Within one-shot HSE06 on r2SCAN+rVV10 orbitals and geometries, a slab model of the tetragonal HfO$_2$ (101) surface (P42/nmc, free-standing, 5 cation layers) (indices based on a 3.6 × 3.6 × 5.2 Å unit cell, F substituted for 4 O per 45 Å² on each face, 2 F per O removed) (remark: not checked against measurements; it may have no barrier to the lower form; only metastable; the k-mesh can miss a band edge) is found to have an average bulk-based EA of the two surfaces of 2.65 eV.
a free-standing (110) film of 4 cation layers cut from rutile (P42/mnm) SnO2 (2×1 cell, with 1 × (3 O replaced by 2 N) on each face per 43 Å² cell) was studied in one-shot HSE06 on r2SCAN+rVV10 orbitals and geometries (remark: not checked against measurements; the k-mesh can miss a band edge), where its average bulk-based EA of the two surfaces equals 5.79 eV.
Within HSE06 on r2SCAN+rVV10 geometries, a free-standing (100)-cut slab of CaF₂-type CeO$_2$ (Fm-3m) containing 6 cation planes (-2% equibiaxial strain, adsorbate-free) (remark: not checked against measurements; the k-mesh can miss a band edge) is found to have an average bulk-based EA of the two surfaces of 4.79 eV.
a free-standing ZrO$_2$ slab (parent phase: polar orthorhombic Pca21, orientation: (011), cation layers: 8) (polar c axis, 38 Å² surface cell with 4 H$_2$O adsorbed per face and 1 H⁺ moved from the P+ face to the P− face) was studied in r2SCAN+rVV10 (remark: not checked against measurements; some molecules are loosely bound and turn easily; sensitive to the arrangement of H; the k-mesh can miss a band edge), where its electron affinity from the bulk CBM at the negative polar surface equals 1.33 eV.
Within one-shot HSE06 on r2SCAN+rVV10 orbitals and geometries, a slab model of the tetragonal Hf$_{0.5}$Zr$_{0.5}$O$_2$ (101) surface (P42/nmc, free-standing, 5 cation layers) (Miller indices referred to a 3.6 × 3.6 × 5.2 Å cell, alternating Hf and Zr planes, 4 O adsorbed as peroxide per 45 Å² cell on each surface) (remark: not checked against measurements; it may have no barrier to the lower form; only metastable; the k-mesh can miss a band edge) is found to have an EA (bulk band edge, higher-vacuum-level surface) of 2.63 eV.
Within one-shot HSE06 on r2SCAN+rVV10 orbitals and geometries, a free-standing α-Al$_2$O$_3$(01$\bar{1}$2) slab (corundum, R$\bar{3}$c) with 8 cation layers (indices based on a 4.8 × 4.8 × 13.0 Å unit cell, Cl substituted for 1 O per 24 Å² on each face, 2 Cl per O removed) (remark: not checked against measurements; the k-mesh can miss a band edge) is found to have an average bulk-based EA of the two surfaces of 1.79 eV.